Crystal & Space group & System & Functional & Work function [eV] \\
\hline
RuCuAl4 & P4/nmm & (100) surface, 8.3 Å film & r2SCAN+SOC & 4.17 \\